At the PET-MAD-S 1.6 (machine-learned potential) level, Y₃LuSi₄ (Cm) shows an enthalpy of formation of -0.89 eV/atom.

At the r2SCAN meta-GGA level, IrPb (Cmcm) shows a density of states N(E) averaged over approximately EF ± 0.4 eV of 0.547 states/eV per atom.

At the r2SCAN meta-GGA level, SrLaGe₄(100) surface (I4̄m2) (6.7 Å film) shows a theoretical energy gap of 0.00 eV.

According to HSE06 hybrid DFT, a neutral W vacancy (site 3 of 3) in VWN2 (P3m1) (48-atom cell, from the pure elements) (remark: doubtful: it includes the strain energy of another functional's geometry) has a defect formation energy of -1.60 eV.

At the r²SCAN+D3(BJ) level, a 2D form of TaPdTe₂ (P2₁/c) (1 layer) shows a vacuum work function of 4.45 eV.

According to HSEsol, Sc-site Hf (14-fold site) in Sc₃GeN (Cmcm) (1 in 18) has a density of states N(E) averaged over approximately EF ± 0.4 eV of 0.429 states/eV per atom.

According to DFT (PBEsol), Ta2MoSi2 (P4/mbm) has an elastic stiffness c33 of 308.7 GPa, an elastic stiffness c44 of 160.3 GPa, a Poisson's ratio from the Hill-averaged bulk and shear moduli of 0.264, a polycrystalline longitudinal sound velocity of 5.947 km s⁻¹, a speed of sound (shear waves, polycrystal) of 3.366 km s⁻¹ and a Debye temperature (elastic) of 451.7 K.

At the r2SCAN meta-GGA level, Eu₂RuH₆(110) surface (Fm3̄m) (10.4 Å film) shows a vacuum work function of 2.66 eV.

At the r²SCAN+SOC level, PtAg₃ (R3̄m) (remark: doubtful: it includes the strain energy of another functional's geometry) shows an enthalpy of formation of -0.03 eV/atom.

At the HSE06 hybrid DFT level, calcium pyrovanadate (C2/m) shows a closest atom–atom distance of 1.676 angstrom.

At the DFT (PBEsol) level, Ir₄Co(110) surface (I4/m) (8.4 Å film) shows a surface energy σ of 3.53 J m-2.

At the N12 level, Ta substituting for Mg in MgCu2O3 (Pmmn) (1 in 8) (remark: doubtful: it includes the strain energy of another functional's geometry) shows a substitution energy E_sub of -1.51 eV.

At the BEEF-vdW level, neutral In on the As site (site 5 of 5) in ordered In₀.₈₇₅Ga₀.₁₂₅As₀.₈₇₅Sb₀.₁₂₅ (Cm) (32-atom cell) shows a theoretical E_LUMO − E_HOMO of 0.000 eV.

At the r2SCAN meta-GGA level, Hf₃Cu₄Si₂(101̄0) surface (P6̄2m) (21.6 Å film) shows an average nearest-neighbor distance of 2.475 angstrom, a slab thickness between the outermost nuclei of 20.37 angstrom and a closest atom–atom distance of 2.370 angstrom.

According to DFT (PBEsol), a (100) thin film of MoRu₂Ni (about 8 Å thick ({11-20} on the underlying hexagonal axes), with Co for the outermost Ni) has a vacuum work function of 4.43 eV.

According to TM, Ru-site Ta in Ca₂Ru₂O₇ (I4₁/amd) (1 in 8) has a density of states N(E) averaged over approximately EF ± 0.4 eV of 0.621 states/eV per atom.

According to r²SCAN+rVV10, F substituting for O (site 1 of 3) in Ba5Co5O14 (P-3m1) (1 in 14) has a substitution energy E_sub of -2.02 eV.

At the HSE06 hybrid DFT level, Zn-site Cu in Ba₂ZnSi₃ (Fmmm) (1 in 4) (remark: doubtful: it includes the strain energy of another functional's geometry) shows a substitution energy E_sub of -0.17 eV.

According to HSE06 hybrid DFT, Mg-site Mn in spinel Mg₂VO₄ (1 in 8) has a density of states N(E) averaged over approximately EF ± 0.4 eV of 0.000 states/eV per atom, a net spin magnetisation per cell of 9 μB and a max. atomic spin moment ms of 4.356 μB.

At the r²SCAN+rVV10 level, Pt-site Cu in La₂PtAuZn₄ (Amm2) (1 in 4) shows a density of states N(E) averaged over approximately EF ± 0.4 eV of 0.529 states/eV per atom.

According to HSE06 hybrid DFT, Nb-site vanadium in Cs₅Nb₂S₄Cl₉ (Immm) (1 in 4) has a substitution energy E_sub of 1.34 eV.

At the HSE06 hybrid DFT level, a neutral missing Hf atom in CaHfCu₄Al₂ (P6̄m2) (32-atom cell, from the pure elements) (remark: doubtful: it includes the strain energy of another functional's geometry) shows a defect formation energy of 2.17 eV.

According to r2SCAN meta-GGA, Mn-site Fe (6-fold site) in Cr₃Mn₃Te₈ (R3̄m) (1 in 6) has a unit cell dimension a of 8.175 angstrom, a cell parameter along the c axis of 19.91 angstrom, a ⟨d⟩ from the doped site to its 6 NNs of 2.755 angstrom and a volume change per atom of -0.732 %.

At the r2SCAN meta-GGA level, a neutral missing Y atom (site 1 of 4) in Y₄ScSe₇ (Cm) (36-atom cell) shows an average outward displacement of the defect's nearest neighbors of -0.034 angstrom and a maximum atomic displacement in the host lattice of 0.207 angstrom.